DFT results

Compound, System, Functional, Remark, Energy above the polar Pca2_1 film [meV per formula unit]
monoclinic P21/c ZrO2 co-doped with La (6.25%) and Nb (6.25%) on the cation sublattice, "epitaxial constraint: polar phase (001), biaxial strain -2%, orientation of lowest energy for this phase, 1 SQS, Zr28La2Nb2O64", DFT (LDA), not checked against measurements, -5.9
yttrium-doped tetragonal HfO2 (space group P42/nmc) with Y on 6.25% of its cation sites and compensating vacancies on 1.56% of its O sites, "epitaxial constraint: polar phase (111), biaxial strain 0%, orientation of lowest energy for this phase, 1 SQS, Hf30Y2O63", DFT (r2SCAN), the same calculation in r2SCAN+rVV10 missed its lab check, 41.5
t-phase Hf0.5Zr0.5O2 (space group P42/nmc) with 6.25 cation% Sn, "epitaxial constraint: polar phase (111), biaxial strain +2%, orientation of lowest energy for this phase, 1 SQS, Hf15Zr15Sn2O64", DFT (PBEsol), "the same calculation in r2SCAN+rVV10 missed its lab check; the tetragonal cell is distorted, and is tetragonal only on average", 23.1
"ZrO2:Ce (Pca2₁, Ce on 12.5% of cation sites)", "epitaxial constraint: polar phase (111), biaxial strain +2%, orientation of lowest energy for this phase, 1 SQS, Zr28Ce4O64", HSE06 on r²SCAN+rVV10 geometries, not checked against measurements, 0.0
barium-doped tetragonal ZrO2 (space group P42/nmc) with Ba on 6.25% of its cation sites and compensating vacancies on 3.12% of its O sites, "epitaxial constraint: polar phase (111), biaxial strain -2%, orientation of lowest energy for this phase, 1 SQS, Zr30Ba2O62", r²SCAN+rVV10, "this method missed its lab check; the tetragonal cell is distorted, and is tetragonal only on average", -21.0
polar Pca2₁ phase of Hf0.5Zr0.5O2 with 6.25 cat.% Er and compensating vacancies on 1.56% of O sites, "epitaxial constraint: polar phase (111), biaxial strain -2%, orientation of lowest energy for this phase, 1 SQS, Hf15Zr15Er2O63", HSE06 on r²SCAN+rVV10 geometries, not checked against measurements, -0.7
Sc-substituted m-phase ZrO2 (P21/c) with a Sc cation fraction of 12.5% and a compensating O-vacancy fraction of 3.12%, "epitaxial constraint: polar phase (001), biaxial strain 0%, orientation of lowest energy for this phase, 1 SQS, Zr28Sc4O62", DFT (PBEsol), not checked against measurements, -37.0
Gd-substituted m-phase HfO2 (P21/c) with a Gd cation fraction of 6.25% and a compensating O-vacancy fraction of 1.56%, "epitaxial constraint: polar phase (001), biaxial strain -3%, orientation of lowest energy for this phase, 1 SQS, Hf30Gd2O63", DFT (PBEsol), not checked against measurements, -27.8
antipolar Pbca-Hf0.5Zr0.5O2 with 3.12% of the host cations replaced by strontium and 1.56% of the oxygen sites left vacant to compensate, "epitaxial constraint: polar phase (001), biaxial strain +3%, orientation of lowest energy for this phase, 1 SQS, Zr16Hf15SrO63", DFT (LDA), not checked against measurements, -38.3
polar orthorhombic (Pca21) Hf0.5Zr0.5O2 with Mg on 3.12% of the cation sites and compensating vacancies on 1.56% of the O sites, "clamped to the polar phase's (001) plane at +3% biaxial strain, in its own lowest orientation, one quasi-random Zr16Hf15MgO63 cell", HSE06 on r²SCAN+rVV10 geometries, not checked against measurements, -22.9
t-phase Hf0.5Zr0.5O2 (space group P42/nmc) with 12.5 cation% Ti, "epitaxial constraint: polar phase (111), biaxial strain +2%, orientation of lowest energy for this phase, 1 SQS, Hf14Zr14Ti4O64", DFT (r2SCAN), "the same calculation in r2SCAN+rVV10 missed its lab check; the tetragonal cell is distorted, and is tetragonal only on average", 3.8
tetragonal (P42/nmc) HfO2 with uncompensated vacancies on 3.12% of the O sites, "clamped to the polar phase's (111) plane at 0% biaxial strain, in its own lowest orientation, Hf32O62 cell", HSE06 on r²SCAN+rVV10 geometries, the same calculation in r2SCAN+rVV10 missed its lab check, 67.9
polar orthorhombic (Pca21) HfO2 with Sr on 6.25% of the cation sites and compensating vacancies on 3.12% of the O sites, "clamped to the polar phase's (111) plane at 0% biaxial strain, in its own lowest orientation, one quasi-random Hf30Sr2O62 cell", DFT (PBEsol), not checked against measurements, 0.0
polar Pca2₁ phase of ZrO2 with 6.25 cat.% Lu and compensating vacancies on 1.56% of O sites, "epitaxial constraint: polar phase (111), biaxial strain -2%, orientation of lowest energy for this phase, 1 SQS, Zr30Lu2O63", DFT (r2SCAN), not checked against measurements, -0.8
gallium-doped tetragonal ZrO2 (space group P42/nmc) with Ga on 6.25% of its cation sites and compensating vacancies on 1.56% of its O sites, "epitaxial constraint: polar phase (001), biaxial strain -1%, orientation of lowest energy for this phase, 1 SQS, Zr30Ga2O63", DFT (r2SCAN), the same calculation in r2SCAN+rVV10 missed its lab check, -1.6
polar orthorhombic (Pca21) ZrO2 with Ti on 12.5% of the cation sites, "clamped to the polar phase's (001) plane at -2% biaxial strain, in its own lowest orientation, one quasi-random Zr28Ti4O64 cell", r²SCAN+rVV10, not checked against measurements, -14.1
antipolar orthorhombic (Pbca) Hf0.5Zr0.5O2 with Sr on 6.25% of the cation sites and compensating vacancies on 3.12% of the O sites, "clamped to the polar phase's (001) plane at 0% biaxial strain, in its own lowest orientation, one quasi-random Hf15Zr15Sr2O62 cell", DFT (PBEsol), not checked against measurements, -17.8
polar Pca2₁ phase of Hf0.5Zr0.5O2 with 6.25 cat.% Ca and compensating vacancies on 3.12% of O sites, "epitaxial constraint: polar phase (111), biaxial strain +2%, orientation of lowest energy for this phase, 1 SQS, Hf15Zr15Ca2O62", DFT (PBEsol), not checked against measurements, 0.0
antipolar Pbca-HfO2 with 6.25% of the host cations replaced by scandium and 1.56% of the oxygen sites left vacant to compensate, "epitaxial constraint: polar phase (001), biaxial strain 0%, orientation of lowest energy for this phase, 1 SQS, Hf30Sc2O63", HSE06 on r²SCAN+rVV10 geometries, not checked against measurements, -10.5
monoclinic (P21/c) Hf0.5Zr0.5O2 with Zn on 3.12% of the cation sites and compensating vacancies on 1.56% of the O sites, "clamped to the polar phase's (001) plane at +2% biaxial strain, in its own lowest orientation, one quasi-random Zr16Hf15ZnO63 cell", DFT (PBEsol), not checked against measurements, -84.7
antipolar Pbca phase of HfO2 with 6.25% Ce substitution on the cation sublattice, "epitaxial constraint: polar phase (001), biaxial strain +3%, orientation of lowest energy for this phase, 1 SQS, Hf30Ce2O64", DFT (PBEsol), not checked against measurements, -20.4
P21/c ZrO2, "in-plane lattice fixed to the polar phase's (101) plane at +3% biaxial strain, most stable orientation of this phase", HSE06 on r²SCAN+rVV10 geometries, not checked against measurements, -62.2
La-doped orthorhombic Pbcn HfO2 with 6.25% of cation sites doped and charge-compensating O vacancies on 1.56% of O sites, "epitaxial constraint: polar phase (111), biaxial strain +3%, orientation of lowest energy for this phase, 1 SQS, Hf30La2O63", HSE06 on r²SCAN+rVV10 geometries, not checked against measurements, -1.9
gadolinium-doped tetragonal Hf0.5Zr0.5O2 (space group P42/nmc) with Gd on 12.5% of its cation sites and compensating vacancies on 3.12% of its O sites, "epitaxial constraint: polar phase (001), biaxial strain -2%, orientation of lowest energy for this phase, 1 SQS, Hf14Zr14Gd4O62", DFT (PBEsol), "the same calculation in r2SCAN+rVV10 missed its lab check; the tetragonal cell is distorted, and is tetragonal only on average; nearer to cubic than to tetragonal", -33.8